aqueous-phase hydrolysis of the Si-C linkage by H3O⁺ in the Si(OSiH3)2(OH)-CH3 cluster representing a low-κ organosilicate dielectric, 3 further explicit waters, etchant at 1 mol/L, dissociative path by r2SCAN-D4/SMD//B3LYP-D4 (remark: this method missed its lab check; probably too high, as the hydronium must stay beside the bond) => largest free energy barrier at 25 °C measured from the reactants or any preceding minimum 177.8 kJ/mol, log10 of the Eyring rate constant per bond (s⁻¹) at 25 °C and 1 M etchant -18.3
α-gallium sesquioxide, Zr_Ga defect by DD-RSH-CAM (remark: this method missed its lab check) => highest thermodynamically stable charge state 1 e, lowest charge state that is stable 0.00 e
gas-phase dissociative ionization e⁻ + GaEt2 → GaEt⁺ + C2H5 + 2 e⁻ by CCSD(T)//ωB97X-D3(BJ) (remark: not checked against measurements) => thermochemical threshold at 0 K 8.70 eV
wurtzite-structured AlN(0001) thin film with zirconium-terminated ZrB2(0001) top and bottom electrodes shorted together, 8 cation planes thick, AlB2-type ZrB2 strained to fit the film, abrupt single-domain model by PBEsol on r2SCAN+rVV10 geometries (remark: not checked against measurements) => internal electric field along the film normal (positive along the polarization) 11.7 MV/cm
gaseous IrCl3Br⁻, triplet, anion of: bromotrichloroiridium by ωB97M-V//ωB97X-D3(BJ) (remark: the singlet is spin-contaminated, so the true gap is probably about twice this) => electronic energy difference (singlet minus triplet) 0.30 eV
bare a-HfO2, reaction SiMe3(NMe2) → SiMe3* + NMe2* (dissociative adsorption), 1.19 nm² cell by RPBE//r2SCAN+rVV10 (remark: not checked against measurements; one patch of a glass that a learned potential made) => E_ads before reaction (negative = bound) 0.19 eV, energy change on forming the product from the separated reactants -0.40 eV, reaction energy (from the separated reactants to the product, at the best site found) -0.52 eV
gas-phase reaction Sr(tfac)2 → Sr(tfac) + tfac, tfac: trifluoroacetylacetonato by CCSD(T)//PBE0-D3(BJ) (remark: not checked against measurements) => BDE at 298 K 512.5 kJ/mol
initially unpassivated copper (110) surface with chlorine adsorbed to an areal density of 16.7 atoms/nm², removal of one surface atom as Cu(g), 0.72 nm² cell by RPBE//r2SCAN+rVV10 (remark: not checked against measurements; a rebuilt layer, which a real surface needn't reach; an upper bound) => lowest-energy removal cost among the sites examined, any ligands taken off the surface 3.01 eV
amorphous In-Ga-Zn oxide (In:Ga:Zn = 4:2:3), O atom (bonded to 1 In, 1 Ga and 1 Zn at 1.82 to 2.09 Å), defect-free, quenched sample 4 by r2SCAN with semicore states (remark: such values missed their lab check; a learned potential made the glass) => C_Q (e²qQ/h) of ¹⁷O 5.43 MHz
reactant complex of the gas-phase protolysis MoOF4 + HN(CH3)2 → MoO(N(CH3)2)F3 + HF, singlet by ωB97M-V//ωB97X-D3(BJ) (remark: not checked against measurements) => 298 K enthalpy referenced to the isolated reactants -109.3 kJ/mol
gas-phase reaction Ti(CH3CH(CH3)O)4 → TiH(CH3CH(CH3)O)3 + CH3C(CH3)O by transition-state theory on ωB97M(2)//PBE0-D3(BJ) with Lindemann falloff (remark: the same calculation in ωB97M-V missed its lab check on main-group rates; the saddle lies below the separated products) => log10(k_uni/s⁻¹) at 300 °C, 100 Pa N2 buffer gas -4.0
clean Ge(001)-2×1, strained by −1.5% in its plane, reaction AsH3(g) → AsH2* + H* (dissociative adsorption) at the two atoms of one dimer (bare Ge and bare Ge), 2.48 nm² cell by transition-state theory on RPBE//r2SCAN+rVV10 (remark: r2SCAN+rVV10 missed its lab check on barriers) => log10 of the reaction rate per free site in s⁻¹ from the gas at 1 Torr and 300 °C -2.9, log10 of the reaction rate per free site in s⁻¹ from the gas at 1 Torr and 400 °C -2.1, log10 of the reaction rate per free site in s⁻¹ from the gas at 1 Torr and 500 °C -1.5